Computed values

Q: What does vdW-DF2 give for ordered MoS₁.₂₅Se₀.₇₅ [Cm] ((100) biaxial strain, ε = -1.2%)?
A: The hole effective mass (harmonic mean over directions) is 1.035 m₀, the energy relative to the unstrained structure is 3.946 meV atom⁻¹ and the average of the two in-plane principal stresses (tension taken as positive) is -2.437 GPa.

Q: What does DFT-PBEsol give for AlGa2P3 [I-4m2] (+2% biaxial strain in the (001) plane)?
A: The hole effective mass (harmonic mean over directions) is 0.253 m₀, the energy relative to the unstrained structure is 6.409 meV atom⁻¹ and the average of the two in-plane principal stresses (tension taken as positive) is 2.557 GPa.